Computed values

HSE predicts that an O vacancy–N complex in the interface region of SiO2 on Si(001), model no. 3 (in the amorphous SiO2, 5.6 Å away from interface 1) (remark: one site in one model; one charge is only metastable; this method missed its lab check) has a 0/-1 trap level above the silicon valence band edge of -0.20 eV.

TASK gives an O vacancy near the interface of HfO2/SiO2 on Si(110) (1.2 Å into the amorphous SiO2 from interface 1, the upper (110) face of Si against SiO2, at a site bonded to 2 Si) (remark: one site in one model; one charge is only metastable; not converged with the cell's size; the same calculation in HSE06 missed its lab check) a +2/+1 trap level above the silicon valence band edge of -0.10 eV.